DFT results

Crystal, Space group, System, Method, Result, experiment
Mn₂Pd₃, I4/mmm, "two-up, one-down spin sequence", MS-B86bl, electronic DOS in a window of about ±0.4 eV centered on the Fermi energy 0.434 states/eV per atom; spin polarization near the Fermi level -3.42 %; largest on-site spin moment 4.056 μ_B; energy difference ΔE with respect to the FM-initialised solution -56.03 meV per Mn atom, "Mn2Pd3 (phase not stated): ordered moment = 4.3 μB (for Mn, neutron diffraction)"
thiourea (CH4N2S), Pnma, -, PBEsol+D3(BJ), calculated direct band gap 3.277 eV, -
Nb₂HfTaC₂N₂, C2/m, -, r²SCAN, enthalpy of formation -1.1 eV atom⁻¹, -
ordered Sc₄As₀.₅P₀.₅Bi₃, Immm, -, SevenNet-l3i5 (machine-learned potential), atomic volume 26 Å^3/atom, -